Calculated properties

Crystal	Space group	System	Functional	Remark	ΔE$_f$ [eV]
alpha-PbO2-type GeO$_2$	-	neutral O$_\text{i}$, Ge-rich limit, 24-atom supercell	PET-OMAD-S (machine-learned potential)	-	6.51
HfZrCN	R3m	neutral C$_\text{N}$, 28-atom simulation cell, with respect to the elemental phases	SevenNet-l3i5 (machine-learned potential)	-	1.78
Mg2SnSiN4	I-4	neutral Mg interstitial, 32-atom cell, from the pure elements	SCAN	doubtful: it includes the strain energy of another functional's geometry	4.74
ordered Zr$_{0.4}$Ti$_{0.6}$N	C2/m	neutral Zr$_\text{Ti}$ (site 1 of 2), 30-atom simulation cell, with respect to the elemental phases	GGA-PBE	doubtful: it includes the strain energy of another functional's geometry	0.25
In2AlSb3	P3m1	neutral Al interstitial, 36-atom cell, from the pure elements	GGA-PBE	doubtful	1.59
BaCu$_3$Ga$_4$	P4/mmm	neutral Ba$_\text{i}$, 32-atom simulation cell, with respect to the elemental phases	PET-OMAD-S (machine-learned potential)	-	0.67
BaZrO$_3$	I4/mcm	neutral v$_\text{Zr}$, 30-atom simulation cell, with respect to the elemental phases	GGA-PBE	-	16.09
open-framework Si (Si24)	Cmcm	neutral Si interstitial, 36-atom cell, from the pure elements	RPBE	doubtful: it includes the strain energy of another functional's geometry	2.62
4H-BaSrMn$_2$O$_6$	-	neutral v$_\text{Ba}$, 40-atom simulation cell, with respect to the elemental phases	GGA-PBEsol	not the ground state	7.76
zinc-blende GaP	F-43m	neutral Ga vacancy, 32-atom cell, Ga-rich	GGA-PBE	-	4.39
Fe$_3$Co$_2$Al	P4/mmm	neutral C$_\text{i}$, 24-atom simulation cell, with respect to the elemental phases	revPBE	doubtful: it includes the strain energy of another functional's geometry	1.64
SnSSe	I4$_1$md	neutral Se$_\text{i}$, 24-atom simulation cell, with respect to the elemental phases	DFT-LDA	-	1.18
ordered Ge$_{0.5}$Si$_{2.5}$N$_4$	I$\bar{4}$	neutral v$_\text{N}$ (next to 1 Ge and 2 Si), 28-atom simulation cell, with respect to the elemental phases	PET-OMat-S (machine-learned potential)	-	3.59
Sb2STe2	P1	neutral Te-on-Sb antisite (site 3 of 6), 30-atom cell, from the pure elements	PBE+D3(BJ)	-	0.95
Si$_4$Ge$_3$C	P$\bar{4}$3m	neutral v$_\text{Ge}$, 32-atom simulation cell, with respect to the elemental phases	GGA-PBE	-	1.84
Li$_2$GaAlGe$_2$	R3m	neutral Al$_\text{Ga}$, 24-atom simulation cell, with respect to the elemental phases	PET-OMat-S (machine-learned potential)	-	-0.09
ordered Sc$_{0.5}$In$_{0.5}$N	Amm2	neutral Sc$_\text{In}$ (site 2 of 3), 24-atom simulation cell, with respect to the elemental phases	optB88-vdW	doubtful: it includes the strain energy of another functional's geometry	-4.88
GaAl$_2$B$_3$N$_6$	Cm	neutral v$_\text{Al}$ (4-fold site), 36-atom simulation cell, with respect to the elemental phases	DFT-LDA	doubtful: it includes the strain energy of another functional's geometry	6.20
Pb$_4$S$_2$SeTe	R3m	neutral Se$_\text{Te}$, 32-atom simulation cell, with respect to the elemental phases	GGA-PBE	-	-0.32
HfTi$_2$TaSi$_8$	Pm	neutral v$_\text{Si}$ (site 4 of 8), 24-atom simulation cell, with respect to the elemental phases	GGA-PBE	-	0.88
SiO$_2$	Ima2	neutral v$_\text{Si}$, Si-rich limit, 36-atom supercell	revPBE+D3(BJ)	doubtful: it includes the strain energy of another functional's geometry	15.82
Sn2Ge5Si5	Pm	neutral H interstitial, 24-atom cell, from the pure elements	DFT-LDA	doubtful	1.08
MoReS$_2$Te$_2$	Imm2	neutral Re$_\text{i}$, 24-atom simulation cell, with respect to the elemental phases	r²SCAN	-	3.54
PtSSe	P$\bar{3}$m1	neutral Pt$_\text{i}$, 24-atom simulation cell, with respect to the elemental phases	PET-OMAD-S (machine-learned potential)	doubtful: it includes the strain energy of another functional's geometry	1.87